First-principles data

With HSE, we obtain for monoclinic ZnSnSbP (No. 9) a computed Eg (direct) of 0.92 eV and a computed band-gap energy (incl. SOC) of 0.85 eV.

With r²SCAN, we obtain for a He_i center in orthorhombic mercury zinc oxide (HgZn3O4) (No. 31) a binding energy Eb of one inserted He atom of -1.00 eV, an effective volume of one added helium atom of 2.7 Å3 and a change in total magnetic moment of the cell on adding one He atom of 0.00 μ_B.

Calculations on triclinic titanium oxide (Ti5O8) (No. 1) with r2SCAN, with faces that a learned potential relaxed and DFT didn't yield an energy of formation of a 5 nm nanocrystal based on surface slabs optimised with an ML potential instead of DFT of -3.060 eV/atom.

With r²SCAN, we obtain for triclinic copper molybdenum oxide (Cu2MoO4) (No. 2) a G of 24 GPa and an E-modulus of 64 GPa.

With r²SCAN, we obtain for the (101) surface of tetragonal NaNi4Zn8 intermetallic (No. 139) (no spin) a surface energy γ of 1.41 J m-2.

Calculations on Mg3Se2S (Cc) with HSE yield a computed Eg (direct) of 3.85 eV.

Calculations on orthorhombic cobalt gallium germanide (Co3Ga2Ge) (No. 65) with r²SCAN (remark: 96% if the elements aren't told apart) yield an area fraction of the dominant facet family in the Wulff shape of 67 %.

Calculations on the (11-1) surface of monoclinic lead telluride (Pb2Te3) (No. 15) with r2SCAN+rVV10 yield an ionization potential (IP) of 4.47 eV.

With r²SCAN, we obtain for Zr3Ga3Al (Cmcm) a ρ of 6.39 g/cm3, a ΔE vs. competing phases of 87 meV/atom, an E_coh per atom of 4.77 eV/atom and an electronic density of states at the Fermi level N(EF) of 0.52 per eV per atom.

Calculations on hexagonal LaAl5 intermetallic (No. 191) (no spin) with r²SCAN yield a formation energy per atom of -0.29 eV/atom.

Calculations on rhombohedral Mo31SbO48 (No. 146) with r2SCAN+U yield a ρ of 6.61 g/cm3 and a ΔE vs. competing phases of 26 meV/atom.

Calculations on triclinic Bi24OsSb7S48 (No. 1) with r2SCAN+rVV10 (remark: the magnetic order is undecided) yield a largest atomic magnetic moment of 0.46 μ_B, a magnetization of 0.01 T and an energetic preference for ferromagnetism over the lowest-lying alternative ordering of 0.0 meV per magnetic atom.